Calculated properties

amorphous SiO2 with 4.1 OH/nm², reaction O-H* + RuCp2 → O-Ru(C5H5)* + CpH (RuCp2 = bis(cyclopentadienyl)ruthenium) at a full inhibitor layer of bis(dimethylamino)dimethylsilane (bound by SiMe2(NMe2)2 + H* → SiC4H12N* + C2H7N; 2.1 per nm²), less one molecule per cell,, 1.45 nm² cell, gas at 10 Pa
functional: transition-state theory on ωB97M-V//r²SCAN+rVV10
remark: not checked against measurements; one patch of a glass that a learned potential made; the reference layer relaxed to a lower form; the slab has a lower form; with estimated vibrations
Arrhenius parameter Ea for the rate constant from the adsorbed state at 250 °C: 2.52 eV
log10(k/s⁻¹) from the adsorbed state at 250 °C: -12.7
log kb (base 10, backward reaction, s⁻¹) at 250 °C: 4.4
Arrhenius activation energy for desorption of the gaseous product at 250 °C: 1.06 eV
log10(k_des/s⁻¹) of the gaseous product at 250 °C: 7.8
base-10 logarithm of the reactive sticking coefficient, 250 °C: -22.3